Computed values

We ran HSE06 on r²SCAN geometries on a Ga atom (neighbours O at 1.88, 1.92, 1.97 and 2.05 Å; H at 1.63 Å; nearest metal Zn at 2.97 Å; 1.63 Å from the defect) at an O vacancy with one H 4.1 Å away (charge -1; as H on metal; the missing O was bonded to 2 Ga and 1 Zn; the metals nearest to the vacant site are In at 2.0 Å, In at 2.1 Å, In at 2.4 Å, Ga at 2.8 Å and Ga at 3.5 Å) in amorphous InGaZnO4 (remark: such values missed their lab check; a learned potential made the glass; it may ionize in a larger cell; metals trap two of the electrons, and in HSE06 such forms are almost never as stable as charge +1) and found that its ⁷¹Ga C_Q is -26.1 MHz and its electric field gradient asymmetry parameter is 0.29.
We ran r²SCAN+rVV10//rev-vdW-DF2 on CH3CH2I* → C2H5* + I* on Mo(110) already carrying 10.7 × 10¹⁴ O adatoms/cm² (in-plane cell area 1.12 nm²) (remark: not checked against measurements; the layer has a lower arrangement that the search missed) and found that its energy change of the surface reaction, each species adsorbed on its own is -1.59 eV.
We ran DFT (r2SCAN) on nitrogen interstitial at the 90° Shockley partial in cubic Ge (Fd-3m) (Burgers vector 1/6⟨112⟩, line along ⟨110⟩, glide plane (111), core structure: glide set, with the double-period reconstruction, one defect per 16.1 Å of line) (remark: not checked against measurements) and found that its ε(+1/-1) − E_VBM in the bulk is 0.11 eV.
When NH3-facilitated water attack on cluster-modeled SiCN (Si(CH3)(OH)2-NHSiH3) with Si-N bond rupture in an aqueous medium (with 3 extra explicit water molecules and 1 M etchant, via an associative route) is calculated with LC-ωPBE-D3(BJ)/SMD//B3LYP-D4 (remark: this method missed its lab check; ωB97M-V's Si-N barriers are far below those from measured etch rates), the overall free-energy barrier ΔG‡ (25 °C, largest climb from the reactants or any earlier minimum) is 77.5 kJ/mol and the log₁₀(k_TST/s⁻¹) per bond (25 °C, [etchant] = 1 M) is -0.8.
When a lead-for-aluminum substitution (Pb_Al) in monoclinic ordered Ga0.125Al0.875N (Cm) (chemically ordered alloy, 2a site, 4 N neighbors, mean bond length 1.90 Å) is calculated with DFT (r2SCAN), the no. of unpaired e⁻ (charge +1) is 0.0, the no. of unpaired e⁻ (charge 0) is 1, the no. of unpaired e⁻ (charge -1) is 0.0 and the Pb site-projected magnetic moment inside the PAW augmentation sphere, defect charge 0 is 0.15 μ_B.
When the reaction O-H* + O-Sn(OMe)3* → (O)2Sn(OMe)2* + MeOH (later ligand exchange; following O-H* + Sn(OMe)4 → O-Sn(OMe)3* + MeOH; the grafted Sn is bonded to one O and one OH of the surface) on non-crystalline SiO2 bearing 4.1 surface OH groups per nm² (in-plane supercell area of 1.45 nm²) is calculated with RPBE//r²SCAN+rVV10 (remark: not checked against measurements; one patch of a glass that a learned potential made), the energy of the separated products relative to the initial state is 0.21 eV, the reaction energy, separated-product limit, at the best site found is 0.23 eV, the reaction energy excluding product desorption is 0.09 eV and the ΔE_des (gaseous product) is 0.12 eV.
We ran PBEsol on rescaled r²SCAN geometries (VASP) on Li interstitial at the (111) ISF in cubic InAs (F-43m) (q = +1, with respect to the lowest-energy bulk site on the polar fault's low-energy side) (remark: not checked against measurements; uncertain by about 0.005 eV from the potential step across the fault) and found that its site energy at 2.1 Å from the fault center toward the cation face, next to 3 As is 0.120 eV and its site energy at 5.8 Å from the fault center toward the cation face, next to 4 As is -0.002 eV.
When borosilicate glass B-O scission by H2PO4⁻ (aqueous, cluster model B(OH)F-OSi(OH)3) (with 3 extra explicit water molecules and 1 M etchant, via an associative route) is calculated with r²SCAN-D4/SMD//B3LYP-D4 (remark: this method missed its lab check), the overall free-energy barrier ΔG‡ (25 °C, largest climb from the reactants or any earlier minimum) is 38.6 kJ/mol and the log₁₀(k_TST/s⁻¹) per bond (25 °C, [etchant] = 1 M) is 6.0.
We ran TASK on r²SCAN+rVV10 geometries on a shorted capacitor of polar (Pca21) HfO2 (001) between W(110) electrodes (8 cation planes thick, bcc W strained to fit the film, abrupt single-domain model, polarization counted from cubic fluorite) (remark: the same calculation in r2SCAN+rVV10 missed its lab check; includes any change in the interface's bonding) and found that its n-type SBH difference between polarization states (away from minus toward the electrode) is -0.51 eV.
When a surface O atom (bonded to H and Hf, and to Ti of the adsorbate; accepting an H bond from O; 0.1 Å above the adsorbate-free surface's top heavy atom) beside intact adsorbed Ti(OiPr)4 on hydroxylated monoclinic HfO2(-111) surface (2.3 terminal OH/nm², 2.3 bridging OH/nm²) (coverage = 0.57/nm2) is calculated with r²SCAN on r²SCAN+rVV10 geometries, the Bader charge on O in the ground state is -1.28 e and the Bader charge of O with the core hole (hole charge included) is -0.84 e.
We ran RPBE//r²SCAN+rVV10 on the removal of one surface atom as NbF5(g) on initially bare Nb(110), after adsorbing 26.1 F per nm² (0.92 nm² cell) (remark: not checked against measurements; a rebuilt layer, which a real surface needn't reach; an upper bound) and found that its energy cost of removal at the easiest site found, with any ligands abstracted from the surface is 0.03 eV.
When the reaction Hf(CF3COO)3* + F* + CF3COOH(g) → Hf(CF3COO)4* + HF(g) at a top Hf atom (originally bonded to 6 F) on HfF4(100) slab (surface area of 1.52 nm² per cell) is calculated with HSE06-D3(BJ)//r²SCAN+rVV10 (remark: not checked against measurements; a state may be metastable), the reaction energy of the ligand's uptake is 1.08 eV.
We ran r²SCAN+rVV10 on the ligand transfer F* + Al(CH3)2(OCH3) → OCH3* + AlF(CH3)2, which hands OCH3 to a top La atom (originally bonded to 9 F) on LaF3(0001) slab (surface area of 1.33 nm² per cell) (remark: other bonds change too) and found that its atomic charge of the reacting F atom at the transition state from Bader analysis is -0.88 e, its atomic charge of the reacting Al atom at the transition state from Bader analysis is 2.47 e and its atomic charge of the reacting O atom at the transition state from Bader analysis is -1.23 e.
When SiH3Cl(ads) → SiH2Cl(ads) + H(ads) on MoSi2(112) (tetragonal, Si termination, F precoverage 16.9 nm⁻²) (in-plane cell area 1.24 nm²) is calculated with RPBE//rev-vdW-DF2 (remark: the surface itself rearranges; the layer has a lower arrangement that the search missed; the layer rearranges into a higher form than its reference, and a lower one may exist; may include a further rebuilding of the surface; the reactant is unbound in this method, so this means little), the activation energy from the adsorbed reactant is 2.52 eV.
When a complex of a chlorine-for-oxygen substitution and an aluminum-for-zirconium substitution (Cl_O–Al_Zr) in monoclinic ZrO2 (charge -1, spin 1/2, on the O site with 3 Zr at a mean 2.09 Å, about C1 symmetry, nucleus: Zr with 7 O at 2.05 to 2.31 Å, 5.65 Å from the atom with the most spin) is calculated with hybrid DFT (HSE06) (remark: hardly checked against measurements for such a metal; the orbital term is left out, and may be large; the isotropic part lacks core polarization), the anisotropic component (A∥ − A_iso)/2 of the ⁹¹Zr hyperfine tensor is 0.41 MHz.
When an In atom (bonded to 4 O at 2.06 to 2.14 Å) in amorphous In-Zn oxide (In:Zn = 5:1) (defect-free, quenched sample 5) is calculated with r²SCAN with semicore states (remark: such values missed their lab check, which had only other elements; a learned potential made the glass), the C_Q (e²qQ/h) of ¹¹⁵In is 403 MHz.
When interstitial H near the interface of SiO2 on relaxed Si0.5Ge0.5(001) (8.6 Å deep in Si0.5Ge0.5 from interface 1, bonded to 2 Si in the +1 charge state and to 1 Si in the -1 state) is calculated with DFT (r2SCAN) (remark: one site in one model; shallow levels aren't counted), the most stable defect charge state with the Fermi energy at the valence-band maximum of Si0.5Ge0.5 is 1 e and the stable charge q at the Si0.5Ge0.5 conduction-band edge Fermi level position is -1 e.
When a Ga atom (bonded to 4 O; 3.73 Å from the defect) at interstitial H (charge -1; as a hydroxyl; nearest metals Ga at 2.4 Å, Ga at 2.4 Å, Ga at 2.9 Å, Ga at 3.3 Å and Ga at 3.4 Å) in amorphous Ga2O3 is calculated with DFT (r2SCAN) (remark: such values missed their lab check; a learned potential made the glass; metals trap two of the electrons; includes a lasting rearrangement of the glass), the ⁷¹Ga C_Q is -8.1 MHz and the electric field gradient asymmetry parameter is 0.55.
When a random distribution of Ge on the W sublattice of cubic W (Im-3m) (defect-to-lattice-site ratio 3.0:100) is calculated with DFT-PBEsol, the electronic density of states at the Fermi energy, N(EF) is 0.44 states/(eV atom).
We ran rev-vdW-DF2 on the band of the C-H stretch of CH2 bonded to C and Ir (the lower in wavenumber of 2 such; one mode per cell) at the reacting site after the step ZnEt* → Zn* + Et* (earlier: ZnEt2 dissociates at its bond to Et) on bare (111)-oriented Ir (in-plane cell area of 1.0 nm²) (remark: the product may have lower forms) and found that its ⟨d⟩ of the stretching bonds is 1.108 Å.
We ran r²SCAN on r²SCAN+rVV10 geometries on a surface Zn atom (bonded to 4 O; 1.1 Å below the adsorbate-free surface's top heavy atom; one of 3 alike) beside reacted AlCl3 (split into AlCl2 (on O and Zn) and Cl (on Zn)) on hydroxylated (0001) surface of wurtzite ZnO with 5.6 bridging OH groups per nm² (coverage = 0.92/nm2) (remark: the slab has an unscreened polarization field; other products may be lower) and found that its Bader charge on Zn in the ground state is 1.31 e, its Bader charge of Zn with the core hole (hole charge included) is 1.88 e and its spread of the Zn 2p3/2 initial-state shifts across like atoms (highest minus lowest) is 0.21 eV.
We ran DFT (r2SCAN) on a complex of substitutional tin and substitutional oxygen (Sn_C–O_C) in cubic diamond (C) (global-minimum configuration found for each charge state) and found that its ΔV_rel (q = -1, EF = EV) is 19.8 Å^3, its ΔV_rel (q = -1, EF = EC) is 18.9 Å^3, its (dE_f/dε_∥)_min over orientations, (001) biaxial strain, tension positive, q = -1, EF = E_VBM is -1072 meV/%, its (dE_f/dε_∥)_max over orientations, (001) biaxial strain, tension positive, q = -1, EF = E_VBM is -861 meV/%, its strain derivative of the defect formation energy for uniaxial stress along [110] (tensile strain positive), charge state -1, EF at the VBM, minimum over defect orientations is -706 meV/% and its upper limit over orientations of the formation energy vs. tensile strain slope, uniaxial stress along [110], charge -1, Fermi energy at the valence band edge is -190 meV/%.
When Rh(acac)3(ads) → Rh(acac)2(ads) + acac(ads) on CH3-precovered Rh(211) (0.6 CH3/nm²) (1.78 nm² cell, acac: acetylacetonate) is calculated with harmonic transition-state theory on RPBE//rev-vdW-DF2 (remark: any barrier to entering the layer is left out; DFT didn't follow the whole path; may be too fast, as any rise to the separated fragments isn't counted), the log10(sr) at 300 °C, with sr the reactive sticking coefficient without blocking by the layer is -21.5.
We ran RPBE on r²SCAN geometries on beryllium diffusion by exchange with a vacancy in hexagonal Ti2AlN (P63/mmc) (replacing aluminum, with an aluminum-site vacancy as its partner) (remark: not checked against measurements; activation energies built on it missed their lab check) and found that its migration barrier within the (001) plane is 0.72 eV and its E_saddle,max (solute hops) − E_min (solute–vacancy pair) is 0.68 eV.
We ran DFT (r2SCAN) on a complex of a gallium-site vacancy and a phosphorus-for-nitrogen substitution (V_Ga–P_N) in hexagonal GaN (spin-polarized, total moment 1 μB at charge state 0 and 0 μB at charge state -1) (remark: the same atoms are lower as another defect; it has rearranged away from the named sites; one charge would lose its carrier to a band; the carrier changes its orbital on the way; a real capture probably passes through an excited state; one vibration describes it poorly; such barriers missed their lab check, and real ones can be far lower) and found that its classical barrier to electron trapping by the defect in charge state 0, from configuration-coordinate curves is 1.80 eV and its classical activation energy for hole capture at charge -1, from the CC diagram is 0.64 eV.
We ran hybrid DFT (HSE06) on a vacancy of Si next to interstitial O in 4H-SiC (P63mc) (on the quasi-cubic site of Si, net spin 1 μB at charge -1 and 0 μB at charge -2, in a metastable form at charge -1) (remark: the same atoms are lower as another defect; such barriers missed their lab check, and real ones can be far lower) and found that its classical barrier to electron trapping by the defect in charge state -1, from configuration-coordinate curves is 0.02 eV and its Marcus barrier for conduction-band electron capture by the -1 charge state is 0.02 eV.
When a complex of a nitrogen-for-oxygen substitution and a fluorine-for-oxygen substitution (N_O–F_O) in hafnon (HfSiO4) (charge 0, atom: N with 1 Si at 1.62 Å and 2 Hf at 2.08 to 2.13 Å, part of the defect) is calculated with DFT (r2SCAN), the ground-state Bader charge of N is -1.92 e.
When a manganese-for-aluminum substitution (Mn_Al) in cubic RhAl (Pm-3m) is calculated with PBEsol on r²SCAN geometries (remark: not checked against measurements), the defect formation energy of dissolved Mn, chemical potentials fixed by bulk Mn and bulk Al is 1.57 eV.
When a complex of a tantalum-for-hafnium substitution and a strontium-for-hafnium substitution (Ta_Hf–Sr_Hf) in ordered Hf0.5Zr0.5O2 (Pc) (polar orthorhombic phase, Hf and Zr in alternate (001) planes, charge 0, spin 1/2, about C1 symmetry, nucleus: O with 2 Hf at 2.03 to 2.14 Å and 1 Zr at 2.16 Å, 4.56 Å from the atom with the most spin) is calculated with r²SCAN on HSE06 geometries (remark: this charge is never the stable one; in a test radical the isotropic part was over 25% off the all-electron value), the isotropic part of the ¹⁷O hyperfine tensor is -4.53 MHz and the anisotropic ¹⁷O hyperfine coupling constant b (A∥ = a + 2b) is -4.36 MHz.
When an intermediate of the gas-phase oxidative addition Ir(EtCp)(CO) + SiH2Cl2 → IrH(SiHCl2)(EtCp)(CO) (multiplicity = 3, bonds present: both old and new) is calculated with r²SCAN-D4//ωB97X-D3(BJ) (remark: not checked against measurements; strong spin-orbit coupling is left out), the enthalpy minus the summed enthalpies of the isolated reactants, all at 298 K is -34.2 kJ/mol.
When monolayer boron phosphide on a polar monolayer of α-In2Se3-type Ga2S3 (2×2 on √3×√3 cells, rotated by 30°, the polar layer strained to fit, the polar layer's dipole away from boron phosphide, which lies on its sixfold side) is calculated with rev-vdW-DF2 with spin-orbit coupling (remark: not checked against measurements; rough, as the gap is nearly or fully closed), the valence band edge of boron phosphide relative to the vacuum below the polar layer is -4.336 eV.
We ran DFT (r2SCAN) on a Ga atom (bonded to 4 O; to 5 O without the defect; 2.44 Å from the defect) at an O vacancy (charge +2; the missing O was bonded to 1 In and 2 Ga; nearest metals Ga at 2.2 Å, Ga at 2.4 Å, Ga at 2.8 Å, Ga at 2.8 Å and In at 2.9 Å) in amorphous In-Ga oxide (In:Ga = 1:5) (remark: not checked against measurements; a learned potential made the glass; without the cell's charged background, about 0.2 eV higher per unit of positive charge; with the core hole its sign may differ) and found that its initial-state Ga 1s core-level binding energy shift relative to the Ga average in the defect-free film is 0.02 eV and its initial-state ΔBE(Ga 1s) vs. the same atom without the defect is 0.40 eV.